First-principles data

crystal; system; method; remark; min(apc, bpc, cpc) [Å]; median of the three pseudocubic lattice parameters [Å]; largest of the three pseudocubic cell lengths [Å]
monoclinic (P21/c) HfO2 with Sb on 18.8% of the cation sites and compensating vacancies on 4.69% of the O sites; stress-free, one quasi-random Hf26Sb6O61 cell; r²SCAN; not checked against measurements; 5.150; 5.203; 5.406
tetragonal (P42/nmc) ZrO2 with Sr on 6.25% of the cation sites and compensating vacancies on 3.12% of the O sites; clamped to the polar phase's (111) plane at 0% biaxial strain, in its own lowest orientation, one quasi-random Zr30Sr2O62 cell; LDA; not checked against measurements; 5.052; 5.082; 5.129
monoclinic (P21/c) HfO2 with Gd on 6.25% of the cation sites, Ti on 3.12% of the cation sites and compensating vacancies on 1.56% of the O sites; stress-free, one quasi-random Hf29Gd2TiO63 cell; PBEsol; not checked against measurements; 5.128; 5.187; 5.281
O-deficient, Sr-doped monoclinic ZrO2 (P21/c), 3.12% of cation sites holding Sr and 1.56% of O sites empty for charge neutrality; Zr31SrO63 SQS supercell, one configuration, matched to the polar phase's (111) plane at +2% biaxial strain, own lowest-energy orientation; r2SCAN+rVV10; not checked against measurements; 4.986; 5.151; 5.349
barium-doped tetragonal HfO2 (space group P42/nmc) with Ba on 3.12% of its cation sites and compensating vacancies on 1.56% of its O sites; Hf31BaO63 SQS supercell, one configuration, matched to the polar phase's (001) plane at 0% biaxial strain, own lowest-energy orientation; r²SCAN; "not checked against measurements; the tetragonal cell is distorted, and is tetragonal only on average"; 5.033; 5.115; 5.269
antipolar Pbca phase of ZrO2 with 12.5% Si substitution on the cation sublattice; zero pressure, one Zr28Si4O64 SQS; LDA; not checked against measurements; 4.968; 5.036; 5.122
6.25 cat.% La-doped tetragonal (P42/nmc) HfO2 with charge-compensating vacancies on 1.56% of the oxygen sites and the dopants filling consecutive cation planes perpendicular to the c axis of the polar phase; Hf30La2O63 periodic cell, no epitaxial constraint, relaxed lattice; r²SCAN; "not checked against measurements; the tetragonal cell is distorted, and is tetragonal only on average"; 5.109; 5.119; 5.177
ZrO2 (Pca2₁) doped with Ge at 6.25% of the cation sublattice; Zr30Ge2O64 SQS supercell, one configuration, matched to the polar phase's (111) plane at -2% biaxial strain, own lowest-energy orientation; PBEsol; not checked against measurements; 5.000; 5.021; 5.248